HSE06 run on SrYAuSe3 [P2_1/m, no. 11] finished: shortest distance between two atoms = 2.628 Å
HSE06 run on InAl4As3Sb2 [C2] finished: shortest distance between two atoms = 2.470 Å
r²SCAN run on Ta3WMo [C2/m, no. 12] finished: shortest distance between two atoms = 2.683 Å
PBEsol run on AgTeSe4 [P2/c, no. 13] finished: shortest distance between two atoms = 2.358 Å
PBEsol run on Fe3Pt2Pd [P2/m, no. 10] finished: shortest distance between two atoms = 2.627 Å
r²SCAN run on Ta5Pt [C2/m, no. 12] finished: shortest distance between two atoms = 2.819 Å
r²SCAN run on BaPdIn [C2/m, no. 12] finished: shortest distance between two atoms = 2.714 Å
PBEsol run on Sr2Ga2Al [C2/m, no. 12] finished: shortest distance between two atoms = 2.692 Å
PBEsol run on Rh4Co [C2/m, no. 12] finished: shortest distance between two atoms = 2.590 Å
HSE06 run on Ba2CaAg2S4 [C2/m, no. 12] finished: shortest distance between two atoms = 2.540 Å
HSE06 run on PbSnSTe [Cm, no. 8] finished: shortest distance between two atoms = 2.612 Å
HSE06 run on Ca2Ti2SnO8 [C2/m, no. 12] finished: shortest distance between two atoms = 1.886 Å